Computed values

Fe3Co2 (I4/mmm) / hybrid DFT (HSE06) / electronic density of states near the Fermi level (within about 0.2 eV) 0.182 states/eV per atom / DOS spin polarization near E_F 17.23 % / highest spin moment of any atom 3.247 Bohr magnetons